DFT results

We ran ωB97M-V/SMD//B3LYP-D4 on the second transition state in the aqueous oxidation of the Si-H bond of Si(SiH3)(OH)2-H (a cluster model of silicon) by H2O2 with HF (3 further explicit waters, etchant at 1 mol/L, its parts already together, multistep oxidation; at this point: H-O forms, Si-H breaks, O-O breaks and 2 H transfers) (remark: probably too high, as this functional overestimates saddles with a long O-O bond) and found that its WBI of the Si–H bond to the leaving group is 0.53, its IAO net charge q(Si) of the central atom is 1.33 e and its net atomic charge of the leaving H from IAO population analysis is -0.18 e.
We ran DD-r2SCAN on Sr on Ga's site in beta-Ga2O3 in C2/m (on the Ga site with 6 O neighbours at a mean 2.00 Å, net spin 1 μB at charge +2 and 2 μB at charge +1) (remark: the same atoms are lower as another defect; the spin is unsure; may be a broken-symmetry spin state; the carrier's state changes on the way, so the curve is extrapolated; such barriers missed their lab check, and real ones can be far lower) and found that its Marcus barrier height for electron trapping at the defect with charge +2 is 2.20 eV.
We ran PBEsol with a finer k-mesh on r2SCAN+rVV10 geometries on an MFM capacitor at V = 0 (film: Pca21 ZrO2 (001), both electrodes: Mo (110)) (8 cation planes thick, bcc Mo strained to fit the film, abrupt single-domain model, polarization counted from cubic fluorite, with 1/2 H added for each outermost cation at its top interface, polarized away from the top interface) (remark: the same calculation in HSE06 missed its lab check) and found that its E_C − E_F at the interface that the polarisation points away from is 1.32 eV, its φ_Bn at the interface where P points from the film into the electrode is 1.20 eV, its φ_Bp at the interface where P points from the electrode into the film is 2.53 eV and its hole barrier Φ_h at the interface with positive bound polarization charge is 2.64 eV.
We ran r2SCAN+rVV10//rev-vdW-DF2 on CHOH adsorbed on Ru(0001) precovered with 11.8 F per nm² (1.02 nm² cell) (remark: the same calculation in rev-vdW-DF2 missed its lab check on clean surfaces; an adsorbed state may be short-lived) and found that its adsorption energy penalty vs. the clean surface (positive = weaker binding) is 0.12 eV.